Computed values

r²SCAN+U predicts that Vac_Bi (q = 0) in alpha-BiFeO₃ (Bi-rich growth conditions) has a formation energy of 6.17 eV.
r²SCAN+rVV10 gives the (100) surface of Tl2Te3 [C2/c] (ending in Tl over Te, from the bulk band edges) an IP of 4.36 eV.
DFT (r2SCAN) gives a (100)-oriented MgGa₂TeO₆ surface [C2/c] (terminated by Ga over O, from the bulk band edges) a CBM depth below vacuum of 2.68 eV.
hybrid DFT (HSE06) predicts that Cl on Te's site next to interstitial H in ZnTe [F-43m] has a binding energy (Cl_Te (q = +1) + Hᵢ (q = +1) ⇌ (Cl_Te-Hᵢ) (q = +2), > 0 is attractive) of -0.28 eV and a binding energy (Cl_Te (q = +1) + Hᵢ (q = -1) ⇌ (Cl_Te-Hᵢ) (q = 0), > 0 is attractive) of 1.20 eV.
DFT (r2SCAN) gives a (100)-oriented Mn₂FeB₂ surface [P4/mbm] (terminated by half a plane of Fe over B) a surface formation energy of 2.99 J/m².
r²SCAN with HSE06 band edges predicts that Vac_Ag in Ag₂SiO₃ [P2₁2₁2₁] (4a site (0.02, 0.09, 0.28), in equilibrium with the host's decomposition products) (remark: further charges may be stable) has a formation energy in the 0 charge state with the Fermi level at the valence band maximum of 1.01 eV and a formation energy in the -1 charge state with the Fermi level at the valence band maximum of 1.76 eV.
DFT (r2SCAN) predicts that a (110)-oriented Cr₃Ga surface [Pm3̄n] (terminated by 2 Cr over Cr) has a vacuum work function of 3.91 eV.
DFT (r2SCAN) gives a (110)-oriented Pt₇Cu surface [Fm3̄m] (terminated by half a plane of Pt over Pt₃Cu) a tensile surface stress τ averaged over in-plane directions of 2.9 N/m.
DFT (r2SCAN) gives the (10-10) surface of In2TeO6 [P321] (ending in 2 O over O) a surface formation energy of 1.56 J/m².
hybrid DFT (HSE06) predicts that Ga vacancy in Ga3AlO6 [R-3] (site 6c at 0 0 0.32) has a 300 K emission peak width (FWHM) for capture of a CBM electron by the -2 charge state of 0.78 eV.
DFT (r2SCAN) predicts that a self-trapped hole in Cs₂HfF₆ [P3̄m1] has a polaron stabilization energy of 1.89 eV, an Et − Ev of 4.71 eV and a strain energy of the distorted lattice of 2.82 eV.
hybrid DFT (HSE06) predicts that a (241)-oriented Mg₃VO₄ surface [Cmmm] (terminated by Mg₃VO₄ over Mg₃VO₄, from the bulk band edges) has an IP of 4.30 eV.
DFT (r2SCAN) predicts that a (011̄1)-oriented A-type Dy₂O₃ surface (terminated by O over Dy) (remark: 4f levels left out) has an unoccupied surface-state position below the conduction band edge of 0.38 eV and a tensile surface stress τ averaged over in-plane directions of 2.4 N/m.
r²SCAN on a learned potential's paths predicts that Si hopping between interstitial positions in ordered TiGe₀.₂₅Si₁.₇₅ [P1̄] (path: the easiest that leads in all three directions) has a migration energy for three-dimensional diffusion of 2.54 eV.
DFT (r2SCAN) gives a dilute As solute in Heusler Co₂FeGe (remark: it replaces Ge) an enthalpy of dissolution per solute atom at saturation of 0.61 eV and a misfit volume ΔV of 1.7 Å³ per solute atom.
r²SCAN with HSE06 band edges gives K_Ba in BaSi(PO₄)₂ [C2/m] (remark: further charges may be stable) an E(0/1−) - E_VBM of 1.21 eV and an E_CBM - E(0/1−) of 6.19 eV.
DFT (r2SCAN) predicts that a (110)-oriented double perovskite Ba₂LuIrO₆ surface (terminated by 2 O over Ba₂LuIrO₂) has a surface formation energy of 1.47 J/m².
DFT (r2SCAN) gives a random alloy of Ca₄Ir₀.₇₅Pd₀.₂₅O₆ [R3̄c] a ΔE_mix of 0.4 meV/atom, a ΔH_mix/[x(1 − x)] of 0.023 eV per shared site, a net spin magnetization of 0.07 μB/atom, a theoretical density of 5.08 g/cm^3 and a V/V_Vegard − 1 of 0.0 %.
r²SCAN with HSE06 band edges gives O vacancy in Y2ZnO4 [C2/m] (site 4i at 0.08 0 0.65, in the growth that favours it most) (remark: further charges may be stable) a formation energy in the +2 charge state with the Fermi level at the valence band maximum of -4.33 eV, a formation energy in the +1 charge state with the Fermi level at the valence band maximum of -0.74 eV and a formation energy in the 0 charge state with the Fermi level at the valence band maximum of 3.42 eV.
r²SCAN with HSE06 band edges predicts that Cr_La in A-type La₂O₃ has a PL FWHM (300 K, hole capture, initial charge 0) of 0.76 eV.
DFT (r2SCAN) predicts that the (101) surface of DyNi2B2 [C2/c] (ending in NiB over Dy) has a tensile surface stress τ averaged over in-plane directions of 1.7 N/m.
hybrid DFT (HSE06) gives N on O's site in ZnO2 [Pa-3] an E(1+/0) - E_VBM of 0.52 eV, an E_CBM - E(1+/0) of 3.95 eV, an E(0/1−) - E_VBM of 2.13 eV and an E_CBM - E(0/1−) of 2.34 eV.
r²SCAN+rVV10 gives a (101)-oriented Ba₇SnBi₂O₂ surface [I4/mmm] (terminated by half a plane of BaO over Ba) a vacuum work function of 2.09 eV.
r²SCAN with HSE06 band edges gives Mg on Ga's site in β-Ga2O3 [C2/m] (site 4i at 0.34 0 0.19, in the growth that favours it most) (remark: further charges may be stable) an energy of defect formation with the Fermi level at the gap centre of 1.02 eV.